Calculated properties

1. (001) tetragonal scheelite bismuth vanadate surface, 11.6 Å thick film: DFT (PBE) ionization potential 6.99 eV